DFT results

CaCuIn₂ [Cmcm] (pressure: 2 GPa) was studied in TM, where its theoretical band gap equals 0.00 eV.
ZrWN2 [P-6] was studied in HSE06, where its theoretical band gap equals 0.00 eV.
MnSe [Cmc21] was studied in r²SCAN, where its theoretical band gap equals 2.38 eV. As measured, MnSe (NaCl type, Fm-3m) has a band gap of 2.5 eV.
Cs₂NaTaTeSe₃ [Cm] was studied in HSE06, where its theoretical band gap equals 2.52 eV.
Within LDA, Pb₄S₃SeTe₄ [P3m1] is found to have a theoretical band gap of 0.00 eV.
GaAl2P3 [I-4m2] (-1% biaxial strain in the (001) plane) was studied in PBEsol+D3(BJ), where its theoretical band gap equals 1.33 eV.
Within evGW0@r2SCAN, InSb₂O₄Br [P4/mmm] is found to have a theoretical band gap of 1.98 eV.
Within HSE06+D3(BJ), HfSeS [P2/m] is found to have a theoretical band gap of 1.28 eV.
Within r²SCAN, Nb₃W₂Mo [P2/m] (+2.25% [001] uniaxial strain, lateral dimensions fixed) is found to have a theoretical band gap of 0.00 eV.
Cs₂PtS₂ [Immm] was studied in HSE06, where its theoretical band gap equals 2.34 eV.
Within SCAN, Ge4Si3C [Pm] (-3.6% biaxial strain in the (100) plane, other dimensions held) is found to have a theoretical band gap of 0.00 eV.
Within BEEF-vdW, VBiTe [Pmn2₁] (remark: not the ground state) is found to have a theoretical band gap of 0.00 eV.
Within HSE06, Nb₂PtPd₃ [Pmm2] is found to have a theoretical band gap of 0.00 eV.
Pb₃O₄ (lead(II,IV) oxide) [Pbam] (under biaxial strain of -0.75% in the (100) plane) was studied in HSE06, where its theoretical band gap equals 1.92 eV. In experiments on unstrained Pb3O4 (red lead, P42/mbc), the band gap is 2.25 eV.
Co₂PtNi₂ [C2/m] was studied in HSE06, where its theoretical band gap equals 0.00 eV.
Na₂LaBiTeS₃ [Pm] was studied in HSE06, where its theoretical band gap equals 2.44 eV.
ZrSi2-type hafnium digermanide (+2% [001] uniaxial strain, lateral dimensions fixed) was studied in optB86b-vdW, where its theoretical band gap equals 0.00 eV. Experiment gives unstrained HfGe2 (Cmcm) a band gap of 0 eV (a metal, no gap).
ZrSe₂ (zirconium diselenide) [R3̄m] was studied in rev-vdW-DF2, where its theoretical band gap equals 0.23 eV. When ZrSe2 (C6 (CdI2 type), P-3m1) is measured, the optical gap is 1.2 eV (298 K).
Within HSE06, Ba₂YPdO₆ [Fm3̄m] is found to have a theoretical band gap of 0.00 eV.
Within HSE06, Ga₄AlP₂As₃ [R3m] is found to have a theoretical band gap of 1.90 eV.
CaAl₂O₄ (monocalcium aluminate) [P2₁/m] ([100] axis strained uniaxially by -2.4%) was studied in HSE06, where its theoretical band gap equals 6.80 eV.
Within HISS, Ga₇P₅Sb₂ [R3m] (cell parameters taken from In₇P₅Sb₂) is found to have a theoretical band gap of 0.00 eV.
BaSnPbO₃ [Cc] was studied in LAK, where its theoretical band gap equals 1.91 eV.
RbLiS [F-43m] was studied in HSE06, where its theoretical band gap equals 3.27 eV.
Within r²SCAN, AlB2-type manganese diboride (+1.5% [11̄00] uniaxial strain, lateral dimensions fixed) is found to have a theoretical band gap of 0.00 eV. In the lab, unstrained MnB2 (P6/mmm) shows a band gap of 0 eV (a metal, no gap).
Within PBEsol, Ca₂SnF₈ [C2/m] is found to have a theoretical band gap of 4.75 eV.
Within HSE06, SiC (silicon carbide) [Imm2] (under biaxial strain of -1.5% in the (001) plane) is found to have a theoretical band gap of 1.16 eV. Measurements on unstrained SiC (phase not stated) find a band gap of 3.0 eV (300 K, hexagonal polytype, c = 15.117 A).
Hf₄Ti₄BiAsSb₂ [Amm2] was studied in HSE03, where its theoretical band gap equals 0.00 eV.
Within PBEsol, Y₂LuAlO [P4/mmm] is found to have a theoretical band gap of 0.00 eV.
HgGa₄Sb₄Te [R3m] ([112̄0] axis strained uniaxially by -1%) was studied in HSE06, where its theoretical band gap equals 0.47 eV.
Within MS-B86bl, Co₅Si [Cmmm] is found to have a theoretical band gap of 0.00 eV.
Ga₂Al₂N₃As [P3m1] was studied in r²SCAN, where its theoretical band gap equals 0.00 eV.